Compound  System  Method  Remark  Result
amorphous SiO2  reaction Si-O + HF → Si-F + H-O of one molecule with one Si-O bond, at one 1.63 Å bond picked for a low transition state, with the attacked Si bonded to 4 O, and the leaving O to 2 Si at an angle of 125° to the bond  r2SCAN+rVV10  a learned potential made the glass  zero-point correction ΔE_ZPE for the intact molecule adjacent to the bond before reaction (vs. isolated molecule and pristine glass) 0.07 eV; ΔZPE‡ relative to the separated gas molecule and glass host -0.01 eV; zero-point energy correction to the reaction energy (relative to the free gas and the empty glass) 0.10 eV
amorphous InGaZnO4 (cooled at 270 K/ps)  O atom (of a hydroxyl; neighbours Zn at 1.95 Å (which has 4 O), Zn at 2.24 Å (5 O), In at 2.25 Å (6 O); H at 0.967 Å; 0.97 Å from the defect) at interstitial H (charge -1; as a hydroxyl; nearest metals Zn at 2.4 Å, Zn at 2.4 Å, In at 2.5 Å, Ga at 2.6 Å and In at 2.6 Å)  r²SCAN  not checked against measurements; a learned potential made the glass; metals trap two of the electrons, and in HSE06 such forms are almost never as stable as charge +1; without the cell's charged background, about 0.2 eV higher per unit of positive charge; with the core hole its sign may differ  initial-state O 1s core-level shift (CLS) from the mean O binding energy in the defect-free film 0.49 eV; initial-state ΔBE(O 1s) vs. the same atom without the defect 0.33 eV
CHC(CF₃)O/Ru(0001)  -  RPBE//rev-vdW-DF2  the same calculation in rev-vdW-DF2 missed its lab check  formation energy relative to CH₄(g), H₂O(g), HF(g) and H₂(g) 6.08 eV
HfO₂(1̄11) (monoclinic phase, bare surface)  reaction Hf* + 2 Ga(CH3)3(g) → [2 Ga in Hf's place, with 2 CH3 adsorbed]* + Hf(CH3)4(g) at a top Hf atom (originally bonded to 6 O), 1.31 nm² supercell  rev-vdW-DF2//r2SCAN+rVV10  not checked against measurements  ΔE_conv 3.33 eV